{"compound": "PtHg4", "space_group": "Im-3m", "system": "r2SCAN structure", "method": "LAK", "ballistic conductance per area (across the (001) plane) [×10¹⁵ S/m²]": 0.220, "ballistic conductance per area (across the (110) plane) [×10¹⁵ S/m²]": 0.224, "ballistic conductance per area (across the (111) plane) [×10¹⁵ S/m²]": 0.234}